First-principles data

cubic Rb₂LiUCl₆ [Fm3̄m] was studied in HSE06 hybrid DFT, where its magnitude of the largest U magnetic moment within atomic spheres equals 2.70 μ_B.
CuMoF6 [I4/mmm] was studied in HSE06 hybrid DFT, where its magnitude of the largest Mo magnetic moment within atomic spheres equals 1.11 μ_B and its magnitude of the largest Cu magnetic moment within atomic spheres equals 0.85 μ_B.
tetragonal Rb₂RhCl₂F₄ [I4/mmm] was studied in HSE06 hybrid DFT, where its magnitude of the largest Rh magnetic moment within atomic spheres equals 0.64 μ_B.
Within HSE06 hybrid DFT, tetragonal CaMg₃₀TiO₃₂ [P4/mmm] is found to have a magnitude of the largest Ti magnetic moment within atomic spheres of 1.31 μ_B.
orthorhombic Ac₂PaN₄ [Pbam] was studied in HSE06 hybrid DFT, where its magnitude of the largest N magnetic moment within atomic spheres equals 0.33 μ_B and its magnitude of the largest Pa magnetic moment within atomic spheres equals 0.14 μ_B.
Ba5Ca2Nb3O15 [I4/m] was studied in HSE06 hybrid DFT, where its magnitude of the largest O magnetic moment within atomic spheres equals 0.21 μ_B.
Within HSE06 hybrid DFT, CaLaFeSbO6 [P1] is found to have a magnitude of the largest Fe magnetic moment within atomic spheres of 3.44 μ_B.
triclinic CaMn₂Si₄O₁₂ [P1] was studied in HSE06 hybrid DFT, where its magnitude of the largest Mn magnetic moment within atomic spheres equals 3.35 μ_B.